Relaxed structures from a DFT study of AlH(CH3) adsorbed on Al/Ni-terminated NiAl(110) precovered with 3.2 PF3 per nm²

They can include metastable forms and reference structures, such as a clean host or a free molecule. Learned potentials proposed many of the starting structures, and made any amorphous part.

A slab (Al33CF9H4Ni32P3), relaxed in rev-vdW-DF2 with the first 32 atoms held:
82
Lattice="9.9787 0 0 -3.3262 9.408 0 0 0 22.5" pbc="T T F"
Ni 0 0 6
Al 2.495 0 6
Ni 4.989 0 6
Al 7.484 0 6
Al -0.832 2.352 6
Ni 1.663 2.352 6
Al 4.158 2.352 6
Ni 6.652 2.352 6
Ni -1.663 4.704 6
Al 0.832 4.704 6
Ni 3.326 4.704 6
Al 5.821 4.704 6
Al -2.495 7.056 6
Ni 0 7.056 6
Al 2.495 7.056 6
Ni 4.989 7.056 6
Al 0.832 1.176 8.037
Ni 3.326 1.176 8.037
Al 5.821 1.176 8.037
Ni 8.316 1.176 8.037
Ni 0 3.528 8.037
Al 2.495 3.528 8.037
Ni 4.989 3.528 8.037
Al 7.484 3.528 8.037
Al -0.832 5.88 8.037
Ni 1.663 5.88 8.037
Al 4.158 5.88 8.037
Ni 6.653 5.88 8.037
Ni -1.663 8.232 8.037
Al 0.832 8.232 8.037
Ni 3.326 8.232 8.037
Al 5.821 8.232 8.037
Ni 1.659 2.35 10.007
Ni 8.315 4.7 10.007
Ni 4.985 7.062 10.013
Ni 1.67 9.406 10.013
Al 7.494 0.015 10.091
Ni 6.65 2.346 10.116
Al 9.124 2.32 10.06
Al 4.178 2.376 10.066
Al 0.847 4.727 10.052
Ni 3.332 4.708 10.106
Al 5.806 4.684 10.072
Al 2.484 7.041 10.071
Al -2.479 7.083 10.066
Ni 0.002 7.063 10.105
Al -0.846 9.388 10.072
Ni 6.647 9.404 10.116
Ni 3.327 1.209 11.937
Ni -0.013 3.51 11.919
Ni 6.683 5.892 11.937
Ni 3.307 8.206 12.038
Al 5.803 1.12 12.12
Al 0.878 1.201 12.092
Al 2.449 3.507 12.094
Al 7.492 3.58 12.091
Al -0.836 5.83 12.094
Al 4.227 5.896 12.087
Al 5.773 8.197 12.12
Al 0.823 8.302 12.087
Ni 1.642 5.85 12.174
Ni 8.335 1.204 12.251
Ni 4.976 3.507 12.251
Ni -1.679 8.212 12.252
H 1.474 5.615 13.691
Al 2.547 7.131 14
P 8.5 1.438 14.312
P 4.819 3.49 14.324
P -1.643 8.057 14.324
F -0.048 1.418 15.011
F 8.005 2.781 15.009
F 3.404 3.737 15.021
F -0.94 6.804 15.02
F 5.181 2.177 15.144
F 6.977 7.961 15.144
F 5.632 4.515 15.217
F -0.947 9.164 15.217
F 7.79 0.436 15.313
C 2.635 7.264 15.945
H 3.681 7.226 16.288
H 2.209 8.221 16.284
H 2.078 6.444 16.42

A slab (Al33CF9H4Ni32P3), relaxed in rev-vdW-DF2 with the first 32 atoms held:
82
Lattice="9.9787 0 0 -3.3262 9.408 0 0 0 22.5" pbc="T T F"
Ni 0 0 6
Al 2.495 0 6
Ni 4.989 0 6
Al 7.484 0 6
Al -0.832 2.352 6
Ni 1.663 2.352 6
Al 4.158 2.352 6
Ni 6.652 2.352 6
Ni -1.663 4.704 6
Al 0.832 4.704 6
Ni 3.326 4.704 6
Al 5.821 4.704 6
Al -2.495 7.056 6
Ni 0 7.056 6
Al 2.495 7.056 6
Ni 4.989 7.056 6
Al 0.832 1.176 8.037
Ni 3.326 1.176 8.037
Al 5.821 1.176 8.037
Ni 8.316 1.176 8.037
Ni 0 3.528 8.037
Al 2.495 3.528 8.037
Ni 4.989 3.528 8.037
Al 7.484 3.528 8.037
Al -0.832 5.88 8.037
Ni 1.663 5.88 8.037
Al 4.158 5.88 8.037
Ni 6.653 5.88 8.037
Ni -1.663 8.232 8.037
Al 0.832 8.232 8.037
Ni 3.326 8.232 8.037
Al 5.821 8.232 8.037
Ni 9.963 0.004 10.044
Ni 6.662 2.338 10.044
Al 0.834 4.708 10.027
Ni 3.327 4.7 10.008
Ni -0.004 7.056 10.008
Al 2.505 0.023 10.071
Al 4.146 2.329 10.076
Al 9.139 2.341 10.078
Ni 1.676 2.353 10.056
Ni -1.667 4.717 10.056
Al 5.839 4.722 10.071
Al 7.466 7.038 10.076
Al 2.506 7.072 10.075
Ni 4.984 7.058 10.089
Ni 1.667 9.404 10.088
Al 4.155 9.404 10.123
Ni 5.007 3.508 11.937
Ni 0.029 3.569 11.943
Ni -1.688 8.242 11.937
Ni 1.652 5.865 12.027
Al 0.839 1.188 12.075
Al 5.831 1.184 12.099
Al 7.493 3.539 12.075
Al 2.496 3.568 12.135
Al 4.158 5.806 12.067
Al -0.794 5.896 12.134
Al 0.762 8.209 12.068
Al 5.826 8.245 12.099
Ni 3.307 8.203 12.22
Ni 3.336 1.192 12.269
Ni 8.35 1.226 12.27
Ni 6.664 5.895 12.268
H 3.413 8.337 13.771
Al 2.356 6.865 14.016
P 3.311 1.175 14.346
P 6.656 5.866 14.345
P 8.373 1.258 14.353
F 1.94 0.981 15.124
F -0.811 2.389 15.119
F 6.92 4.506 15.123
F 8.954 0.024 15.167
F 4.131 0.081 15.165
F 7.014 1.387 15.168
F 3.816 2.433 15.169
F 5.354 6.284 15.165
F -2.297 6.753 15.168
C 2.143 6.567 15.931
H 2.585 5.601 16.216
H 1.074 6.542 16.194
H 2.629 7.361 16.516

A slab (Al33CF9H4Ni32P3), relaxed in rev-vdW-DF2 with the first 32 atoms held:
82
Lattice="9.9787 0 0 -3.3262 9.408 0 0 0 22.5" pbc="T T F"
Ni 0 0 6
Al 2.495 0 6
Ni 4.989 0 6
Al 7.484 0 6
Al -0.832 2.352 6
Ni 1.663 2.352 6
Al 4.158 2.352 6
Ni 6.652 2.352 6
Ni -1.663 4.704 6
Al 0.832 4.704 6
Ni 3.326 4.704 6
Al 5.821 4.704 6
Al -2.495 7.056 6
Ni 0 7.056 6
Al 2.495 7.056 6
Ni 4.989 7.056 6
Al 0.832 1.176 8.037
Ni 3.326 1.176 8.037
Al 5.821 1.176 8.037
Ni 8.316 1.176 8.037
Ni 0 3.528 8.037
Al 2.495 3.528 8.037
Ni 4.989 3.528 8.037
Al 7.484 3.528 8.037
Al -0.832 5.88 8.037
Ni 1.663 5.88 8.037
Al 4.158 5.88 8.037
Ni 6.653 5.88 8.037
Ni -1.663 8.232 8.037
Al 0.832 8.232 8.037
Ni 3.326 8.232 8.037
Al 5.821 8.232 8.037
Ni 4.996 0.002 10.008
Ni 1.661 2.356 10.011
Al 4.156 2.351 10.025
Ni 8.304 4.711 10.04
Ni 5.001 7.049 10.043
Al 7.506 0.019 10.073
Ni 6.656 2.341 10.054
Al 9.133 2.333 10.074
Al 0.841 4.73 10.072
Ni 3.312 4.704 10.053
Al 5.83 4.718 10.081
Al 2.482 7.038 10.073
Al -2.495 7.056 10.116
Ni -0.005 7.058 10.098
Ni -3.322 9.404 10.095
Al -0.841 9.394 10.073
Ni 4.963 3.495 11.943
Ni -0.008 3.56 11.937
Ni 3.36 8.238 11.937
Ni 3.342 1.199 12.022
Al 0.828 1.248 12.079
Al 5.781 1.165 12.132
Al 2.494 3.487 12.132
Al 7.483 3.504 12.077
Al -0.867 5.87 12.102
Al 4.13 5.873 12.076
Al 5.826 8.201 12.103
Al 0.904 8.258 12.075
Ni -1.641 8.251 12.19
Ni 8.307 1.154 12.263
Ni 6.604 5.82 12.289
Ni 1.64 5.868 12.261
H -1.687 8.059 13.726
Al 2.61 0.186 13.993
P 8.309 1.081 14.339
P 1.566 5.844 14.337
P 6.458 5.624 14.359
F 5.025 5.668 15.048
F 6.947 1.197 15.147
F 6.945 4.277 15.051
F 2.151 4.609 15.145
F 0.16 5.898 15.086
F 5.525 9.191 15.09
F 9.132 2.134 15.192
F 2.263 6.984 15.191
F 7.171 6.612 15.367
C 2.737 0.38 15.929
H 3.213 1.332 16.206
H 1.735 0.341 16.384
H 0.006 8.965 16.355

A slab (Al33CF9H4Ni32P3), relaxed in rev-vdW-DF2 with the first 32 atoms held:
82
Lattice="9.9787 0 0 -3.3262 9.408 0 0 0 22.5" pbc="T T F"
Ni 0 0 6
Al 2.495 0 6
Ni 4.989 0 6
Al 7.484 0 6
Al -0.832 2.352 6
Ni 1.663 2.352 6
Al 4.158 2.352 6
Ni 6.652 2.352 6
Ni -1.663 4.704 6
Al 0.832 4.704 6
Ni 3.326 4.704 6
Al 5.821 4.704 6
Al -2.495 7.056 6
Ni 0 7.056 6
Al 2.495 7.056 6
Ni 4.989 7.056 6
Al 0.832 1.176 8.037
Ni 3.326 1.176 8.037
Al 5.821 1.176 8.037
Ni 8.316 1.176 8.037
Ni 0 3.528 8.037
Al 2.495 3.528 8.037
Ni 4.989 3.528 8.037
Al 7.484 3.528 8.037
Al -0.832 5.88 8.037
Ni 1.663 5.88 8.037
Al 4.158 5.88 8.037
Ni 6.653 5.88 8.037
Ni -1.663 8.232 8.037
Al 0.832 8.232 8.037
Ni 3.326 8.232 8.037
Al 5.821 8.232 8.037
Ni 4.997 0.002 10.008
Ni 1.661 2.355 10.012
Al 4.156 2.351 10.025
Ni 8.304 4.71 10.04
Ni 5.002 7.049 10.044
Al 7.506 0.02 10.073
Ni 6.656 2.341 10.054
Al 9.133 2.333 10.074
Al 0.842 4.729 10.072
Ni 3.312 4.704 10.053
Al 5.83 4.718 10.081
Al 2.482 7.038 10.073
Al -2.494 7.056 10.116
Ni -0.005 7.057 10.099
Ni -3.321 9.404 10.095
Al -0.84 9.394 10.073
Ni 4.963 3.495 11.943
Ni -0.009 3.559 11.937
Ni 3.361 8.238 11.937
Ni 3.342 1.199 12.022
Al 0.828 1.246 12.08
Al 5.781 1.165 12.133
Al 2.493 3.487 12.131
Al 7.482 3.504 12.077
Al -0.867 5.868 12.101
Al 4.13 5.873 12.076
Al 5.827 8.202 12.104
Al 0.906 8.259 12.073
Ni -1.638 8.248 12.189
Ni 8.306 1.155 12.263
Ni 6.603 5.821 12.288
Ni 1.639 5.868 12.26
H -1.653 8.036 13.724
Al 2.607 0.187 13.993
P 8.312 1.084 14.34
P 1.565 5.84 14.336
P 6.457 5.626 14.359
F 5.023 5.665 15.047
F 6.95 1.2 15.149
F 6.949 4.282 15.052
F 2.151 4.604 15.143
F 0.158 5.89 15.084
F 5.53 9.196 15.091
F 9.135 2.139 15.189
F 2.259 6.979 15.193
F 7.166 6.618 15.366
C 2.74 0.376 15.929
H 3.137 1.363 16.208
H 0.084 9.012 16.339
H 1.752 0.248 16.395

A slab (Al32F9Ni32P3), relaxed in rev-vdW-DF2 with the first 32 atoms held:
76
Lattice="9.9787 0 0 -3.3262 9.408 0 0 0 22.5" pbc="T T F"
Ni 0 0 6
Al 2.495 0 6
Ni 4.989 0 6
Al 7.484 0 6
Al -0.832 2.352 6
Ni 1.663 2.352 6
Al 4.158 2.352 6
Ni 6.652 2.352 6
Ni -1.663 4.704 6
Al 0.832 4.704 6
Ni 3.326 4.704 6
Al 5.821 4.704 6
Al -2.495 7.056 6
Ni 0 7.056 6
Al 2.495 7.056 6
Ni 4.989 7.056 6
Al 0.832 1.176 8.037
Ni 3.326 1.176 8.037
Al 5.821 1.176 8.037
Ni 8.316 1.176 8.037
Ni 0 3.528 8.037
Al 2.495 3.528 8.037
Ni 4.989 3.528 8.037
Al 7.484 3.528 8.037
Al -0.832 5.88 8.037
Ni 1.663 5.88 8.037
Al 4.158 5.88 8.037
Ni 6.653 5.88 8.037
Ni -1.663 8.232 8.037
Al 0.832 8.232 8.037
Ni 3.326 8.232 8.037
Al 5.821 8.232 8.037
Ni 9.973 0.003 10.049
Ni 6.658 2.348 10.049
Al 0.834 4.707 10.035
Ni 3.337 4.694 10.021
Ni -0.013 7.063 10.021
Al 2.492 7.052 10.036
Al 2.508 0.021 10.08
Ni 4.977 0.001 10.056
Al 7.494 0.014 10.081
Ni 1.677 2.349 10.057
Al 4.145 2.333 10.083
Al 9.139 2.341 10.081
Al 5.837 4.724 10.08
Ni 8.309 4.716 10.057
Ni 4.995 7.044 10.056
Al 7.47 7.038 10.083
Ni 4.996 3.533 11.945
Ni -1.66 8.24 11.945
Ni 0.025 3.563 11.953
Ni 1.661 5.877 11.974
Ni 3.306 8.204 11.952
Al 0.828 1.185 12.085
Al 5.815 1.17 12.087
Al 7.494 3.527 12.085
Al 2.489 3.567 12.141
Al -0.793 5.888 12.141
Al 4.112 5.873 12.135
Al 0.841 8.187 12.135
Al 5.817 8.224 12.087
Ni 3.326 1.175 12.258
Ni 8.316 1.176 12.261
Ni 6.651 5.879 12.258
P 3.294 1.139 14.34
P 8.29 1.138 14.344
P 6.627 5.838 14.34
F 1.905 1.073 15.105
F 6.908 1.236 15.118
F 7.013 4.502 15.105
F 5.281 6.125 15.127
F 5.526 9.28 15.117
F 0.674 9.366 15.127
F 9.061 2.237 15.173
F 3.915 2.333 15.169
F 7.557 6.811 15.169
